Computed values

The 6 Zn atoms in amorphous In-Ga-Zn oxide (In:Ga:Zn = 10:1:1) (defect-free, quenched sample 4) was studied in r2SCAN (remark: not checked against measurements; a learned potential made the glass), where its mean Zn 1s core-level binding-energy shift in the initial-state approximation for the 4 sites bonded to 4 O, with respect to the mean of all Zn sites equals 0.03 eV. Within r2SCAN, the 24 Zn atoms in amorphous InGaZnO4 of low density (5.24 g/cm³) (defect-free, quenched sample 8) (remark: not checked against measurements; a learned potential made the glass) is found to have a mean Zn 1s core-level binding-energy shift in the initial-state approximation for the 22 sites bonded to 4 O, with respect to the mean of all Zn sites of -0.04 eV.